DFT results

monoclinic AlGa₂AsTe₃ (space group Cm) / r2SCAN / E_f: -0.44 eV per atom
Ca2SiSe4 (space group Pnma), temperature: 300 / Boltzmann equation in PBEsol / mean κL at 300 K (BTE, PBEsol): 1.70 W/(m K) / smallest eigenvalue of κ_lat (PBEsol, phonon BTE, T = 300 K): 1.06 W/(m K) / κL,max/κL,min at 300 K from the PBEsol phonon BTE: 2.21 / mean relative phonon linewidth at 300 K (BTE, PBEsol): 2.10 % / fraction of lattice thermal conductivity due to wave-like tunneling at 300 K from the Boltzmann transport equation with PBEsol: 13.00 %
monoclinic Mn₂HgCuO₆ (space group C2/m), temperature: 300 / Boltzmann equation in r2SCAN+U / mean fractional phonon linewidth ⟨Γ/ω⟩ at T = 300 K from r²SCAN+U: 0.9 % / proportion of κ_lat due to intermode phonon tunnelling at 300 K (Boltzmann transport, r²SCAN+U): 1.21 %
monoclinic Al₂Ga₂Mn₃ (space group C2/m) / r2SCAN / volume: 14.1 A^3/atom
monoclinic SnCu₂Se₂S (space group Cc) / HSE06 / calculated VBM–CBM gap: 0.34 eV
trigonal diniobium carbide (Nb₂C) (space group P3̄m1) / r2SCAN / bulk resistivity at room temperature: 23.3 μΩ-cm [observed: Nb2C (hcp, P63/mmc): resistivity 65 μΩ cm (298 K)]
BaMn2O(PO4)2 (space group C2) / PBEsol, Reuss's bound at 300 K / Reuss-averaged bulk modulus at 300 K (PBEsol): 55.7 GPa
Sr3CdIrO6 (space group R-3c), (12-32) surface / r2SCAN / surface formation energy: 1.18 J m-2
Bi3W2SbO12 (space group P1) / r2SCAN / compression modulus: 55 GPa
tetragonal Ga₂BiSe₄ (space group P4/nnc) / r2SCAN+rVV10 / lattice thermal conductivity along the a axis at 300 K from the Boltzmann transport equation with r2SCAN: 2.23 W/(m K) / b-axis lattice thermal conductivity at 300 K from the Boltzmann transport equation with r2SCAN: 2.23 W/(m K) / c-axis lattice thermal conductivity at 300 K from the Boltzmann transport equation with r2SCAN: 4.73 W/(m K) / phonon mean free path at 50% cumulative lattice thermal conductivity at 300 K (BTE, r2SCAN): 57.0 nm / isotropic average of the lattice thermal conductivity tensor at 300 K without isotopic disorder (phonon Boltzmann equation, r2SCAN meta-GGA): 3.16 W/(m K) / r2SCAN BTE 4ph share of heat-carrying phonon scattering at T = 300 K: 6.7 %
triclinic Mg₅Li₂Si₄O₁₄ (space group P1̄), spin polarisation off / r2SCAN+U / volume: 10.8 A^3/atom
cubic SnPtSe (space group P2₁3) / r2SCAN+rVV10 / calculated VBM–CBM gap: 0.61 eV
rhombohedral barium zirconium borate (BaZr(BO₃)₂) (space group R3̄c) / r2SCAN / ρ_calc: 4.37 g/cc / energy relative to competing phases: -24 meV/atom / atomization energy per atom: 6.89 eV per atom
Ba2UO5 (space group C2/c), (10-2) surface / r2SCAN / surface formation energy: 0.76 J m-2
rhombohedral Nb₃O(202̄5) slab (space group R3̄c) / r2SCAN / surface formation energy: 2.09 J m-2
tetragonal Ca₇Sb₃N₂ (space group I4/mmm) / r2SCAN / G: 35 GPa / Young's modulus: 86 GPa